Calculations on V_In⁰ in AgZnIn (space group P3m1) (27-atom simulation cell) with hybrid DFT (HSE06) (remark: doubtful) yield a DOS near EF (about ±0.4 eV) of 0.290 states/eV per atom. Calculations on a (11-20) film of LaFe2Si (about 8 Å thick (on the ordered crystal's own axes), with Os for the outermost Fe) with hybrid DFT (HSE06) yield a computed band gap of 0.00 eV.